First-principles data

Within DD-RSH-CAM, O_{As} in ordered In0.25Al0.75As (space group P-43m) (an ordered alloy) is found to have a nearest-neighbor O-Al distance (charge state +1) of 1.83 Å, an oxygen displacement from the lattice site in the +1 charge state of 0.64 Å, a nearest-neighbor O-Al distance (charge state -1) of 1.75 Å and an oxygen displacement from the lattice site in the -1 charge state of 1.06 Å.

Within HSE06, O_{Sb} in ordered AlSb0.75As0.25 (space group P-43m) (an ordered alloy) is found to have a nearest-neighbor O-Al distance (charge state +1) of 1.92 Å, an oxygen displacement from the lattice site in the +1 charge state of 0.67 Å, a nearest-neighbor O-Al distance (charge state -1) of 1.74 Å and an oxygen displacement from the lattice site in the -1 charge state of 1.16 Å.